DFT results

rhombohedral PtZnLa2O6 (R-3) | DFT-r2SCAN | formation energy per atom: -2.45 eV per atom
Cu3Si (Pm-3m) | DFT-r2SCAN | Cu 3d projected DOS at the Fermi level (states/eV per Cu atom): 0.099 | Si 3p projected DOS at the Fermi level (states/eV per Si atom): 0.44
orthorhombic NpSc2PbO8 (Cmmm) | DFT-r2SCAN | 6s-projected electron count per Pb site in the occupied bands: 0.9 | occupied Pb 6s band centre relative to the VBM: -7.37 eV | 6p-projected electron count per Pb site in the occupied bands: 0.8 | occupied Pb 6p band centre relative to the VBM: -3.83 eV | 3d-projected electron count per Sc site in the occupied bands: 1.1 | occupied Sc 3d band centre relative to the VBM: -2.88 eV
IrSbTe (P21/c) | r²SCAN shifted to the HSE06 gap | refractive index in the long-wavelength limit: 3.99 | clamped-ion dielectric permittivity ε(∞): 15.9 | real part of the complex refractive index at 589 nm: 5.11 | long-wavelength Δn: 0.180 | birefringence (λ = 589 nm): 0.330 | direct absorption edge (α = 1 μm⁻¹): 1.58 eV
orthorhombic Au3AgSr4 (Pmm2) | DFT-r2SCAN | electronic density of states at the Fermi level N(EF): 0.62 per eV per atom
orthorhombic NiCa3 (Pnma) | DFT-r2SCAN | elastic constant C11: 34.3 GPa | elastic constant C12: 13.5 GPa | elastic constant C13: 14.6 GPa | elastic constant C22: 45.2 GPa | elastic constant C23: 17.1 GPa | elastic constant C33: 35.7 GPa
trigonal CdBiTlBr6 (P-31c) | r²SCAN+rVV10 | 4d-projected electron count per Cd site in the occupied bands: 10 | occupied Cd 4d band centre relative to the VBM: -7.52 eV | 4p-projected electron count per Br site in the occupied bands: 5.5 | occupied Br 4p band centre relative to the VBM: -1.81 eV
orthorhombic SnAl3Y4 (Pmm2) | DFT-r2SCAN | average QTAIM atomic volume of Y: 18.8 Å^3 | average QTAIM atomic volume of Al: 31.0 Å^3 | average QTAIM atomic volume of Sn: 39.6 Å^3
SrNp(PO4)2 (Cmce) | r²SCAN+U | magnetisation μ0M: 0.22 T
Sb2O3(TeO3)2 (P21/c) | DFT-r2SCAN | mean Bader charge on antimony atoms: 3.18 e | mean Bader charge on tellurium atoms: 2.47 e | mean Bader charge on oxygen atoms: -1.26 e
tetragonal AuPtCaGe2 (P4/nmm) | DFT-r2SCAN | ħω_p: 5.29 eV | rms band velocity at the Fermi level: 7.30 ×10⁵ m/s | interconnect figure of merit ρλ: 13.5 ×10⁻¹⁶ Ω m² | minimum plasma frequency: 4.41 eV | largest principal plasma frequency: 5.68 eV | resistivity scaling figure of merit ρλ for the best axis: 11.8 ×10⁻¹⁶ Ω m²
trigonal PuLi2Rb3F9 (P-3m1) | DFT-r2SCAN | ΔE_hull: 69 meV per atom | E_coh: 4.41 eV per atom | mass per unit volume: 4.76 g/cm³ | formation energy E_f calculated with spin–orbit coupling (SOC): -3.317 eV per atom
FePd3Pt4 (C2/m) | DFT-r2SCAN | ħω_p: 5.88 eV | rms band velocity at the Fermi level: 4.89 ×10⁵ m/s | interconnect figure of merit ρλ: 8.25 ×10⁻¹⁶ Ω m² | minimum plasma frequency: 3.93 eV | largest principal plasma frequency: 7.06 eV | resistivity scaling figure of merit ρλ for the best axis: 5.78 ×10⁻¹⁶ Ω m²
CsGaAsH (P3m1) | r²SCAN+rVV10 | me* (∥ ab): 0.080 mₑ | c-axis electron effective mass: 0.65 mₑ
rhombohedral Mg15Ca2Ba2 (R-3m) | DFT-r2SCAN | volume-normalised absorption cross-section of a small spherical particle in water over 400–700 nm: 20 μm²/μm³ | volume-normalised absorption cross-section of a small spherical particle in water over 700–1350 nm: 3.0 μm²/μm³
rhombohedral Zn9Ti2La (R-3m) | DFT-r2SCAN | ħω_p: 2.72 eV | rms band velocity at the Fermi level: 3.50 ×10⁵ m/s | interconnect figure of merit ρλ: 25.5 ×10⁻¹⁶ Ω m² | minimum plasma frequency: 2.04 eV | largest principal plasma frequency: 3.00 eV | resistivity scaling figure of merit ρλ for the best axis: 21.1 ×10⁻¹⁶ Ω m²
La5Ga (C2/m) | DFT-r2SCAN | average QTAIM atomic volume of La: 34.9 Å^3 | average QTAIM atomic volume of Ga: 32.4 Å^3
monoclinic FePSe (P2_1/c) | DFT-r2SCAN | mh* along b: 2.2 mₑ | m* of holes at 2° from the a-axis: 3.5 mₑ | mh* (2° from c*): 10 mₑ
tetragonal Ga2IrSc3 (P4/mmm) | DFT-r2SCAN | unscreened Drude plasma energy: 3.87 eV | smallest principal Drude plasma energy ħω_p: 3.45 eV | first (lowest) plasmon energy: 14.27 eV | −ε1/ε2 at 633 nm: 0.02 | solar absorptance of an opaque sample: 44 % | luminous transmittance T_lum for a 10 nm thin film: 20 %
monoclinic GaK2F5 (C2/m) | r²SCAN with spin–orbit coupling | valence-band spin splitting Δv: 0.00 meV | valence-band spin-splitting coefficient α: 0.00 eV Å | CB spin splitting: 0.00 meV | CB spin-splitting coefficient α: 0.00 eV Å
orthorhombic Zn4CaSr (Imm2) | DFT-r2SCAN | shear elastic modulus: 22.2 GPa | Young's modulus E: 57.0 GPa | lateral contraction ratio ν: 0.29 | mass per unit volume: 4.89 g/cm³ | B: 43.9 GPa | Ranganathan–Ostoja-Starzewski anisotropy index: 0.67
tetragonal ZrCaSb (I4/mmm), 121Sb Mössbauer effect | r²SCAN+rVV10 | δ(Sb) relative to InSb: 1.93 mm/s | Sb Mössbauer quadrupole coupling constant e²qQ: -0.60 mm/s | Vzz at the Sb nucleus: 1.36 ×10²¹ V/m² | Sb quadrupolar asymmetry parameter ηQ: 0.00
trigonal Np2CrBa3O9 (P-3m1) | DFT-r2SCAN | volume: 15.2 Å³/atom
orthorhombic MgAgNaF4 (Imma) | DFT-r2SCAN | formation energy per atom: -2.78 eV per atom